With r2SCAN+rVV10, we obtain for the reaction Hf(NMe2)4 → Hf(NMe2)3* + NMe2* (Hf(NMe2)4 = tetrakis(dimethylamido)hafnium) at a full inhibitor layer of ethanol (bound by EtOH → C2H5O* + ½ H2; 4.7 per nm²), less one molecule per cell, on clean copper (111) surface (1.48 nm² of surface per supercell) (remark: an unconfirmed saddle; the inhibitors move aside, over an unknown barrier) a transition-state Hf–N distance (reacting atoms) of 3.21 angstrom, a transition-state Hf–Cu distance (reacting atoms) of 3.91 angstrom and a transition-state N–Cu distance (reacting atoms) of 2.09 angstrom.